compound, symmetry, case, method, remark, result
gaseous ZnCl2(OH2), -, name: aquadichlorozinc, ωB97M-V//ωB97X-D3(BJ), -, "ΔE_relax (cation, neutral geometry → cation geometry) -0.67 eV; E_anion(relaxed, weakly bound fragments) − E_anion(neutral geometry) -0.95 eV"
In-Ga-O in the amorphous phase (In:Ga at. ratio 1:5), -, "O atom (bonded to 1 In and 2 Ga at 1.88 to 2.09 Å), pristine structure from quench run 1", r2SCAN with semicore states, such values missed their lab check; a learned potential made the glass, nuclear quadrupole coupling constant C_Q of ¹⁷O 6.00 MHz
gas-phase reaction RuCp2 + Si(NH2)4 → Ru(NHSi(NH2)3)Cp + CpH, -, second reactant: a molecular model of an amino group; surface modeled: silicon nitride, transition-state theory with Eckart tunneling on PW6B95-D3(BJ)//ωB97X-D3(BJ), "not checked against measurements; another of the model's groups binds in the highest saddle, which may lie too low", log10(k∞/cm³ molecule⁻¹ s⁻¹) at 100 °C -42.9; log10(k∞/cm³ molecule⁻¹ s⁻¹) at 200 °C -36.9; log10(k∞/cm³ molecule⁻¹ s⁻¹) at 300 °C -33.0; log10(k∞/cm³ molecule⁻¹ s⁻¹) at 400 °C -30.2
amorphous oxide with a metal composition of In:Ga:Zn = 3:1:2, -, "O atom (bonded to 2 In, 1 Ga and 1 Zn; 3.18 Å from the defect) at an O vacancy holding one H (charge -1; as H on metal; the missing O was bonded to 4 In; nearest metals In at 1.9 Å, In at 2.0 Å, In at 2.3 Å, In at 2.3 Å and Ga at 3.5 Å)", HSE06 on r2SCAN geometries, "such values missed their lab check; a learned potential made the glass; metals trap two of the electrons, and in HSE06 such forms are almost never as stable as charge +1", nuclear quadrupole coupling constant C_Q of ¹⁷O -2.79 MHz
wurtzite AlN with Ca on 8.33% of the cation sites and Si on 8.33% of the cation sites, -, "(0001) film at 0% biaxial strain, one quasi-random Al40Ca4Si4N48 cell, single domain", r2SCAN+rVV10, not checked against measurements, C11 355 GPa; C12 132 GPa; C13 111 GPa; C33 333 GPa; C44 104 GPa
amorphous Si3N4 with 4.3 NH2 and 4.3 NH per nm², -, "reaction N-H* + SiMe2(tBu)(NMe2) → N-SiMe2(tBu)* + HNMe2 (SiMe2(tBu)(NMe2) = (tert-butyl)(dimethylamino)dimethylsilane), 1.16 nm² cell", ωB97M-V//r2SCAN+rVV10, not checked against measurements; its edge-sharing tetrahedra may be unusually reactive; one patch of a glass that a learned potential made; the slab has a lower form, reaction energy from the separated reactants to the adsorbed products -1.03 eV; reaction energy from the separated reactants to the separated products -0.63 eV; energy required to desorb the gaseous product 0.40 eV
gas-phase dissociative electron attachment e⁻ + SiMe3(acac) → SiMe3 + acac⁻, -, acac: acetylacetonato, r2SCAN-D4//ωB97X-D3(BJ), not checked against measurements, 0 K thermochemical threshold energy 1.24 eV
bare W(110), -, "reaction Mo(CO)6 → Mo(CO)5* + CO* at a full inhibitor layer of thiophene (bound by thiophene → C4H4S*; 2.7 per nm²), less one molecule per cell,, 1.48 nm² cell, gas at 10 Pa", transition-state theory on optB88-vdW//r2SCAN+rVV10, not checked against measurements; an upper limit; with estimated vibrations, log10 of the reaction probability at 250 °C 0.0
the gas-phase ion-pair formation e⁻ + CF2=CFCH=CH2 → CF2CFCHCH⁺ (rearranged) + H⁻ + e⁻, -, "parent molecule: 1,1,2-trifluoro-1,3-butadiene", ωB97M-V//ωB97X-D3(BJ), not checked against measurements, 0 K thermochemical threshold energy 11.11 eV
Sc-doped polar orthorhombic ZrO2 (Pca2₁) with Sc on 18.8% of cation sites and charge-compensating vacancies on 4.69% of O sites, -, "zero stress, one Zr26Sc6O61 SQS supercell, coherent switching, oxygen moving across the cation planes, Pbcm pathway", r2SCAN+rVV10, this method missed its lab check; a more distorted form of the stress-free polar phase is lower; real films switch at far lower fields, "intrinsic Ec from the steepest slope of the path (forward) 15.7 MV/cm; Ec,int from the path's maximum slope, backward direction 15.8 MV/cm"
Ni2Si, Pnma, interstitial Si, DFT-r2SCAN, not checked against measurements; its lowest form is Si on Ni's site plus Ni interstitial, "activation volume for migration along the a axis 2.0 Å3; ν0 (Vineyard), a-axis hop 11 THz; absolute value of the saddle-point imaginary phonon frequency for diffusion along a 1.9 THz"
Langmuir–Hinshelwood step HI* + Cl* → HCl* + I* on the (110) surface of Mo precovered with 8.9 Cl per nm², -, surface cell area 1.12 nm², harmonic transition-state theory on rev-vdW-DF2, this method missed its lab check on clean surfaces' barriers, "log10 of the forward rate coefficient in s⁻¹ per surface site at 200 °C, for unit coverages of the reactants 3.7; log10 of the forward rate coefficient in s⁻¹ per surface site at 300 °C, for unit coverages of the reactants 5.1; log10 of the forward rate coefficient in s⁻¹ per surface site at 400 °C, for unit coverages of the reactants 6.1"
InGaZnO4, P2/m, "W-vacancy pair (W_In–V_In), Ga and Zn ordered in rows, charge +2, spin 1, on the In site with 6 O at a mean 2.19 Å and the In site with 6 O at a mean 2.19 Å, about C2 symmetry, nucleus: O with 1 Zn at 2.04 Å and 2 In at 2.20 to 2.22 Å, with the most spin, mean of 2 alike", PBEsol on HSE06 geometries, -, ¹⁷O isotropic hyperfine coupling constant -10.1 MHz; electron–nuclear dipolar coupling constant T for ¹⁷O (A∥ = A_iso + 2T) -38.1 MHz; ¹⁷O nuclear quadrupole coupling e²Qq/h -7.67 MHz; N↑ − N↓ in the atom's Voronoi cell 0.566 electrons
polar Pca2₁ orthorhombic HfO2, -, "(001) layer strained biaxially by -3%, no domain walls, long axis as 1 and polarization direction as 3, fluorite taken as the nonpolar reference", DFT-PBEsol, not checked against measurements, C11 491 GPa; C22 408 GPa; C33 438 GPa; C23 165 GPa; C13 157 GPa; C12 225 GPa
ZB GaAs, -, "vacancy-H pair (V_Ga–H_i), charge 0, spin 1, about Cs symmetry, nucleus: As with 4 Ga at 2.45 to 2.47 Å, 4.04 Å from the atom with the most spin, mean of 2 alike", DFT-HSE06, the ground state is unsure, quadrupole coupling constant e²qQ/h of ⁷⁵As 11.0 MHz; asymmetry of the EFG tensor 0.76; N↑ − N↓ in the atom's Voronoi cell 0.041 electrons; PAW-sphere s spin population of the atom 0.001 electrons; p-orbital spin population in the atom's PAW sphere 0.024 electrons
Zr5CdPb3, P6_3/mcm, r2SCAN-optimized geometry, PBEsol + Boltzmann transport with a constant mean free path, not checked against measurements, "orbital MR (B ⊥ I, Bλ = 100 T nm, three-axis average) 3.5 %; orbital MR (B ⊥ I, Bλ = 1000 T nm, three-axis average) 76 %; orbital contribution to the longitudinal magnetoresistance at Bλ = 100 T nm, averaged over x, y and z 2.1 %; orbital contribution to the longitudinal magnetoresistance at Bλ = 1000 T nm, averaged over x, y and z 30 %"